Task: estimate the DFT-PBEsol result for a neutral silicon-on-germanium antisite (next to 4 Ge) in monoclinic Ge2Si (Cm) (30-atom supercell, Ge-rich conditions).
Answer: E_f 0.00 eV

Q: What does DFT-r2SCAN give for a neutral titanium-on-aluminum antisite (next to 8 Al, 2 Ti and 2 W) in monoclinic TiWAl6 (C2/m) (24-atom cell, chemical potentials of the pure elements)?
A: The E_f is 0.05 eV.

Q: What does r²SCAN+D3(BJ) give for a neutral cadmium vacancy defect (next to 2 Cl and 4 I) in rhombohedral ordered CdI1.5Cl0.5 (R-3m) (24-atom cell, chemical potentials of the pure elements)?
A: The E_f is 3.98 eV.

Q: What does DFT-PBE give for a neutral vanadium vacancy defect in hexagonal CsVBr3 (P6_3/mmc) (30-atom cell, chemical potentials of the pure elements) (remark: not the ground state; doubtful: it includes the strain energy of another functional's geometry)?
A: The E_f is -0.15 eV.

Q: What does DFT-PBE give for neutral lithium at an interstitial site in tetragonal LaOI (P4/nmm) (24-atom cell, chemical potentials of the pure elements) (remark: doubtful: it includes the strain energy of another functional's geometry)?
A: The E_f is 1.14 eV.

Q: What does DFT-PBE give for a neutral Al vacancy in a sheet of AlN (32-atom cell, Al-rich)?
A: The E_f is 9.90 eV.

Task: estimate the DFT-PBEsol result for a neutral gallium-on-phosphorus antisite in GaP (32-atom supercell, P-rich conditions).
Answer: E_f 3.50 eV

Q: What does PBE+D3(BJ) give for a neutral tungsten vacancy defect (site 2 of 2) in orthorhombic TaW2MoSe8 (Pmm2) (24-atom cell, chemical potentials of the pure elements)?
A: The E_f is 4.88 eV.